{"compound": "IrY", "space_group": "Cmcm", "system": "(130)-oriented surface", "method": "r2SCAN+rVV10", "work function [eV]": 3.8}
{"compound": "Gd2Sb", "space_group": "I4/mmm", "method": "r2SCAN+rVV10", "computed band gap [eV]": 0.0}